Simulation summary

At the r2SCAN+U level, NiCo$_2$TeO$_6$ (No. 146) shows an average volume per atom of 10.7 Å³/atom.
According to PET-OMAD, quasi-harmonic to first order (on a structure that the potential relaxed and DFT didn't), YNiGe$_2$ (No. 63) has an α$_L$ (directional avg., 300 K, ML potential) of 12.9 ppm/°C, a Grüneisen parameter γ at 300 K (MLIP) of 1.74, an a-axis CTE at 300 K (MLIP) of 13.3 ppm/°C, a linear thermal expansion coefficient along the b axis at 300 K from a machine-learned potential of 28.4 ppm/°C and a coefficient of linear thermal expansion parallel to c at 300 K (machine learning force field) of -3.1 ppm/°C.
According to hybrid DFT (HSE06), chalcopyrite CGSe (No. 122) has a calculated band gap of 1.36 eV. In experiments on it, the band gap is 1.67 eV (chalcopyrite, direct).
According to r2SCAN+U, LaFe$_3$O$_6$ (No. 12) has a theoretical density of 5.00 g cm⁻³ and a decomposition energy (negative if stable) of 128 meV/atom.
At the DFT (PBE) level, NbPtSn (No. 216) shows an average volume per atom of 20.9 Å³/atom.
According to r2SCAN+rVV10, NaMo$_3$Te$_9$ (No. 8) has a net magnetization of 0.00 μB per atom.
According to r2SCAN+rVV10, Cs3RbAgI3 (R-3m) (no spin) has a theoretical density of 4.52 g cm⁻³ and an E$_{coh}$ of 2.61 eV per atom.
At the DFT (r2SCAN) level, Cs$_4$ZrTe$_3$Se (No. 62) shows a formation energy per atom of -1.38 eV per atom.
At the hybrid DFT (HSE06) level, Rb$_2$Pt$_3$Se$_4$ (No. 69) shows a calculated band gap of 1.86 eV.
At the hybrid DFT (HSE06) level, YSnSbO$_6$ (No. 150) shows an average volume per atom of 12.7 Å³/atom.
According to hybrid DFT (HSE06), Mg$_2$CdSb$_2$ (No. 156) has a calculated band gap of 0.16 eV.
According to G₀W₀@r2SCAN, ScSbO$_3$ (No. 148) has a minimum direct G0W0 band gap (r2SCAN starting point) of 5.80 eV and a ΔE$_g$ (direct minus fundamental, G0W0 from r²SCAN) of 0.88 eV.